First-principles data

When the reaction NiCl2* → NiCl* + Cl* on Ni-terminated δ-Ni2Si(100) (axes b < a < c) precovered with 5.7 Cl per nm² (cell cross-section 1.05 nm^2) is calculated with harmonic transition-state theory on rev-vdW-DF2 (remark: this method missed its lab check on clean surfaces' barriers; an adsorbed state may be short-lived; the saddle has no imaginary mode on a rigid slab), the log10(k$_{rev}$/s⁻¹) at 300 °C, per site at unit coverages is 5.2.
We ran harmonic transition-state theory on r²SCAN+rVV10//rev-vdW-DF2 on the reaction RuO(PhEt)* → Ru(PhEt)* + O* on Ru(10-15) (PhEt: ethylbenzene) (remark: the same calculation in rev-vdW-DF2 missed its lab check on barriers; an adsorbate's ring lies on the surface, and has nearly left its metal; the barrier may be too low, as DFT didn't follow the whole path) and found that its log10(k$_{rev}$/s⁻¹) at 300 °C, per site at unit coverages is 5.1.